Simulation summary

Task: estimate the r2SCAN result for HfTaW₂O₈ (No. 12).
Answer: mean distance from the W site to its 6 nearest neighbours 2.040 Å

Task: estimate the r2SCAN result for Sr₂W₃O₈ (No. 12).
Answer: mean distance from the W site to its 6 nearest neighbours 2.060 Å